Simulation summary

1. orthorhombic CuSnAgIn (Pmm2): DFT (PBEsol) calculated density 8.463 g/cm3, mean NN distance 2.760 Å, lattice constant a 4.198 Å, cell parameter along the b axis 6.025 Å, c 6.283 Å, average Sn-site bond length (12 nearest neighbors) 3.175 Å
2. monoclinic CdGa₄S₇ (C2/c): r2SCAN meta-GGA calculated density 3.714 g/cm3, mean NN distance 2.287 Å, lattice constant a 15.72 Å, cell parameter along the b axis 10.77 Å, c 6.649 Å, conventional unit cell angle β 102.1 °
3. monoclinic La₄NbAs₂Te (P2/m): r2SCAN meta-GGA calculated density 6.219 g/cm3, mean NN distance 2.993 Å, lattice constant a 7.719 Å, cell parameter along the b axis 4.285 Å, c 7.797 Å, conventional unit cell angle β 106.5 °
4. trigonal Au₃Ag₄Cu₂Bi₃ (P3m1): r2SCAN meta-GGA calculated density 11.84 g/cm3, mean NN distance 2.764 Å, lattice constant a 3.369 Å, c 25.34 Å, average Bi-site bond length (12 nearest neighbors) 3.198 Å
5. tetragonal Hf₃VCo₄ (P4/mmm): DFT (PBEsol) calculated density 12.01 g/cm3, mean NN distance 2.625 Å, lattice constant a 3.065 Å, c 12.10 Å, average Co-site bond length (first coordination sphere) 2.643 Å
6. rhombohedral La₂FeNiO₆ (R3̄): r2SCAN meta-GGA (remark: doubtful: the run may have ended in a false, metastable or unconverged electronic or spin state) calculated density 7.102 g/cm3, mean NN distance 2.014 Å, lattice constant a 5.484 Å, c 13.15 Å, average Ni-site bond length (6 nearest neighbors) 2.005 Å
7. monoclinic PbSnSe₂ (P2₁/m): r²SCAN+rVV10 calculated density 7.279 g/cm3, mean NN distance 2.770 Å, lattice constant a 6.256 Å, cell parameter along the b axis 4.310 Å, c 8.597 Å, conventional unit cell angle β 107.7 °
8. tetragonal PbGeS₂ (P4/mmm): r2SCAN meta-GGA calculated density 6.061 g/cm3, mean NN distance 2.865 Å, lattice constant a 4.055 Å, c 5.729 Å, average Pb-site bond length (6 nearest neighbors) 2.867 Å